With transition-state theory on HSE06-D3(BJ)//r2SCAN+rVV10 with a ωB97M-V cluster correction, we obtain for the reaction SiH2Cl* + H* → SiH2* + HCl(g) (elimination from an adsorbed fragment; the group's Cl leaves with the other site's H) at neighbouring atoms of two dimers in one row (Ge-SiH2Cl and Ge-H) on H/Ge(001)-(2×1), H-covered everywhere but the reaction site (periodic surface cell, 2.56 nm²) (remark: not checked against measurements; the products lie above the transition state) a log10 of the rate constant of crossing the barrier in s⁻¹ (from the start of the path, 300 °C) of -11.7, a log10 of the rate constant of crossing the barrier in s⁻¹ (from the start of the path, 400 °C) of -7.9 and a log10 of the rate constant of crossing the barrier in s⁻¹ (from the start of the path, 500 °C) of -5.2.
With transition-state theory on HSE06-D3(BJ)//r2SCAN+rVV10 with a CCSD(T) cluster correction, we obtain for the reaction CH3* + H* → CH4(g) (recombinative desorption) at two neighbouring atoms of a step's edge (Si-CH3 and Ge-H) on Si(001)-(2×1):H surface with SB steps of the nonrebonded type, bare only at the reaction site (periodic surface cell, 4.73 nm²) (remark: r2SCAN+rVV10 missed its lab check on barriers; a spin crossing wasn't calculated; a state with two lone dangling bonds may have a lower, spin-polarized form) a log10 of the rate constant of crossing the barrier in s⁻¹ (400 °C) of -8.9, a log10 of the rate constant of crossing the barrier in s⁻¹ (600 °C) of -3.9, a log10 of the rate constant of crossing the barrier in s⁻¹ (800 °C) of -0.7 and a log10 of the rate constant of crossing the barrier in s⁻¹ (1000 °C) of 1.5.